First-principles data

Formula	Symmetry	Method	Remark	Result
Ag2In2TeSe3	C2	r²SCAN	-	VBM shift per unit temperature at 300 K excluding lattice expansion -0.10 meV/K; zero-point renormalization of the valence band maximum at fixed lattice parameters 12 meV; valence band edge shift at 300 K (fixed lattice) -21 meV
baddeleyite (zirconium(IV) oxide)	-	r²SCAN	-	VBM shift per unit temperature at 300 K excluding lattice expansion 0.33 meV/K; zero-point renormalization of the valence band maximum at fixed lattice parameters 269 meV; valence band edge shift at 300 K (fixed lattice) 320 meV
AlSb	F-43m	r²SCAN	-	VBM shift per unit temperature at 300 K excluding lattice expansion 0.19 meV/K; zero-point renormalization of the valence band maximum at fixed lattice parameters 27 meV; valence band edge shift at 300 K (fixed lattice) 69 meV
Mg6SeS5	#12	r²SCAN	-	VBM shift per unit temperature at 300 K excluding lattice expansion 0.31 meV/K; zero-point renormalization of the valence band maximum at fixed lattice parameters 129 meV; valence band edge shift at 300 K (fixed lattice) 181 meV
ordered MgSe0.5S0.5	#166	r²SCAN	-	VBM shift per unit temperature at 300 K excluding lattice expansion 0.35 meV/K; zero-point renormalization of the valence band maximum at fixed lattice parameters 115 meV; valence band edge shift at 300 K (fixed lattice) 178 meV
ordered Mg0.2Cd0.8O	#82	r²SCAN	-	VBM shift per unit temperature at 300 K excluding lattice expansion 0.28 meV/K; zero-point renormalization of the valence band maximum at fixed lattice parameters 119 meV; valence band edge shift at 300 K (fixed lattice) 174 meV
macedonite (lead(II) titanate)	-	r²SCAN	-	slope of the CB edge energy vs. temperature at T = 300 K in a fixed cell -0.12 meV/K; fixed-lattice zero-point renormalisation of the conduction band edge -157 meV; conduction band edge shift at 300 K (fixed lattice) -182 meV
MgZn2Te3	#9	r²SCAN	-	VBM shift per unit temperature at 300 K excluding lattice expansion 0.21 meV/K; zero-point renormalization of the valence band maximum at fixed lattice parameters 32 meV; valence band edge shift at 300 K (fixed lattice) 81 meV
CuGaSiSe4	I-4	r²SCAN	-	slope of the CB edge energy vs. temperature at T = 300 K in a fixed cell -0.35 meV/K; fixed-lattice zero-point renormalisation of the conduction band edge -43 meV; conduction band edge shift at 300 K (fixed lattice) -122 meV
Ba3Ge2B6O16	#2	r²SCAN	-	slope of the CB edge energy vs. temperature at T = 300 K in a fixed cell -0.69 meV/K; fixed-lattice zero-point renormalisation of the conduction band edge -328 meV; conduction band edge shift at 300 K (fixed lattice) -458 meV
Ruddlesden-Popper dibarium stannate	#139	r²SCAN	-	VBM shift per unit temperature at 300 K excluding lattice expansion 0.46 meV/K; zero-point renormalization of the valence band maximum at fixed lattice parameters 259 meV; valence band edge shift at 300 K (fixed lattice) 331 meV
AgGaO2 (silver gallate)	#33	r²SCAN	By 300 K the gap moves by over half of itself, which is too much for a theory of second order	VBM shift per unit temperature at 300 K excluding lattice expansion 0.90 meV/K; zero-point renormalization of the valence band maximum at fixed lattice parameters 282 meV; valence band edge shift at 300 K (fixed lattice) 475 meV
post-perovskite MgGeO3	Cmcm	r²SCAN	-	slope of the CB edge energy vs. temperature at T = 300 K in a fixed cell -0.30 meV/K; fixed-lattice zero-point renormalisation of the conduction band edge -206 meV; conduction band edge shift at 300 K (fixed lattice) -253 meV
kesterite Ag2ZnSiSe4	-	r²SCAN	-	slope of the CB edge energy vs. temperature at T = 300 K in a fixed cell -0.11 meV/K; fixed-lattice zero-point renormalisation of the conduction band edge -24 meV; conduction band edge shift at 300 K (fixed lattice) -47 meV
pyroxene-type BiGaO3	-	r²SCAN	-	VBM shift per unit temperature at 300 K excluding lattice expansion 0.33 meV/K; zero-point renormalization of the valence band maximum at fixed lattice parameters 183 meV; valence band edge shift at 300 K (fixed lattice) 240 meV
orthorhombic calcium titanium trioxide	#62	r²SCAN	-	VBM shift per unit temperature at 300 K excluding lattice expansion 0.21 meV/K; zero-point renormalization of the valence band maximum at fixed lattice parameters 243 meV; valence band edge shift at 300 K (fixed lattice) 264 meV
ordered Mg0.25Zn0.75Se	#215	r²SCAN	-	slope of the CB edge energy vs. temperature at T = 300 K in a fixed cell -0.20 meV/K; fixed-lattice zero-point renormalisation of the conduction band edge -31 meV; conduction band edge shift at 300 K (fixed lattice) -76 meV
delafossite copper scandium oxide	#166	r²SCAN	-	slope of the CB edge energy vs. temperature at T = 300 K in a fixed cell -0.23 meV/K; fixed-lattice zero-point renormalisation of the conduction band edge -113 meV; conduction band edge shift at 300 K (fixed lattice) -153 meV
LiSr3TaO6	R-3c	r²SCAN	-	VBM shift per unit temperature at 300 K excluding lattice expansion 0.39 meV/K; zero-point renormalization of the valence band maximum at fixed lattice parameters 325 meV; valence band edge shift at 300 K (fixed lattice) 381 meV
rock-salt burnt lime	-	r²SCAN	-	VBM shift per unit temperature at 300 K excluding lattice expansion 0.22 meV/K; zero-point renormalization of the valence band maximum at fixed lattice parameters 231 meV; valence band edge shift at 300 K (fixed lattice) 256 meV
Li7TaO6	#146	r²SCAN	-	VBM shift per unit temperature at 300 K excluding lattice expansion 0.42 meV/K; zero-point renormalization of the valence band maximum at fixed lattice parameters 357 meV; valence band edge shift at 300 K (fixed lattice) 421 meV
ordered InAs0.5P0.5	#122	r²SCAN	-	VBM shift per unit temperature at 300 K excluding lattice expansion 0.13 meV/K; zero-point renormalization of the valence band maximum at fixed lattice parameters 20 meV; valence band edge shift at 300 K (fixed lattice) 50 meV
Ca2ZnN2	#139	r²SCAN	-	slope of the CB edge energy vs. temperature at T = 300 K in a fixed cell -0.18 meV/K; fixed-lattice zero-point renormalisation of the conduction band edge -120 meV; conduction band edge shift at 300 K (fixed lattice) -148 meV
Al6Ge5	#167	r²SCAN	-	slope of the CB edge energy vs. temperature at T = 300 K in a fixed cell -0.25 meV/K; fixed-lattice zero-point renormalisation of the conduction band edge -40 meV; conduction band edge shift at 300 K (fixed lattice) -94 meV